Formula, Space group, Case, Method, Remark, Result
In2GaAlP4, Cm, -, GGA-PBEsol, -, cell volume per atom 22.8 Å³ per atom
NaLaTiSnO6, P4mm, 1 + 1 superlattice, GGA-PBE, -, calculated band-gap energy 2.00 eV
Mo2Ni2Cu2AlIr, Pmmm, 2/2 SL, GGA-PBEsol, -, average distance d_avg from Ir to the 12 nearest atoms 2.621 Å
RbNaLi2Se4, P-6m2, 1/1 SL, PBE+D3(BJ), doubtful: it includes the strain energy of another functional's geometry, ΔE_f -0.73 eV atom⁻¹
MoSSe, -, 2D sheet, rev-vdW-DF2, -, ΔE_f -0.78 eV atom⁻¹
FeCoPtNi, P4/mmm, -, GGA-PBE, -, cell length a 3.768 Å; cell length c 7.020 Å; D_calc 12.28 g/cc; mean distance to the closest neighbouring atom 2.519 Å; average distance d_avg from Fe to the 12 nearest atoms 2.607 Å
InGaSSe, -, "2D sheet, bilayer, 0° twist, Se atop S", HSE06@PBE, -, calculated smallest valence-to-conduction band gap at the same k-point 1.961 eV
PdIrCo4Pt2, P2/c, 2/2 SL, DFT-LDA, -, mean density of states in a window of roughly ±0.4 eV centred on E_F 1.252 states/eV per atom; spin polarization ratio near the Fermi energy -41.51 %; maximum spin magnetic moment on a single atom 1.810 Bohr magnetons